Simulation summary

crystal	symmetry	functional	result
Ba2Ca3Al5Sn	P-6m2	r²SCAN	mean Bader effective charge Q_B of Ba 1.07 e; mean Bader effective charge Q_B of Ca 1.30 e; mean Bader effective charge Q_B of Al -0.76 e; mean Bader effective charge Q_B of Sn -2.24 e
monoclinic NaLiRhF5	C2/c, No. 15	r²SCAN	mean Bader effective charge Q_B of Na 0.92 e; mean Bader effective charge Q_B of Li 0.91 e; mean Bader effective charge Q_B of Rh 1.68 e; mean Bader effective charge Q_B of F -0.70 e